Calculated properties

BiZnInS4 (Imma); r²SCAN; hole effective mass along [001]: 0.88 m₀; hole effective mass along b: 0.88 m₀; hole mass along the a-axis: 0.97 m₀
RbAgFeCl5 (C2/c); r2SCAN+U+rVV10; hole effective mass along [001]: 1.1 m₀; hole effective mass along b: 14 m₀; mh* (⊥ bc plane): 26 m₀
BaPdO3 (C2/m); r²SCAN; hole mass along the a-axis: 3.0 m₀; hole effective mass along b: 5.1 m₀; hole effective mass mh* normal to the (001) plane: 5.5 m₀
KHg2AlBr4 (P1); r2SCAN+rVV10; mh at 2° to [100]: 0.17 m₀; hole mass mh at 12° off the b-axis: 2.9 m₀; mh at 12° to the (001) plane normal: 3.9 m₀
C6H7Br2NO (P2_1/c); r2SCAN+rVV10; hole effective mass along [001]: 3.1 m₀; hole effective mass along b: 4.7 m₀
Sr5Al2Sb6 (Pnma); r2SCAN+rVV10; hole effective mass along [001]: 0.43 m₀; hole mass along the a-axis: 0.44 m₀; hole effective mass along b: 0.74 m₀
TlRuCl6 (C2/c); r2SCAN+rVV10; hole mass mh at 9 degrees from [10−1]: 0.62 m₀; hole effective mass along b: 0.68 m₀; hole mass mh at 4 degrees from [101]: 1.1 m₀
C18H14O2S2 (P-1); r2SCAN+rVV10; hole mass mh at 34 degrees from [1−1−1]: 1.2 m₀; hole mass mh at 34 degrees from [111]: 2.9 m₀; hole effective mass at 12 degrees from the crystallographic c direction: 41 m₀
NZP-type RbZr2(AsO4)3; r²SCAN; mh (∥ ab): 2.5 m₀; hole effective mass along [001]: 7.1 m₀
wurtzite MnO; r2SCAN+U; mh (∥ ab): 1.8 m₀; hole effective mass along [001]: 21 m₀
RaSbO2Br (Cmcm); r²SCAN; hole mass along the a-axis: 2.1 m₀; hole effective mass along [001]: 2.3 m₀; hole effective mass along b: 23 m₀
KCuTcCl6 (P-31c); r2SCAN+rVV10; mh (∥ ab): 22 m₀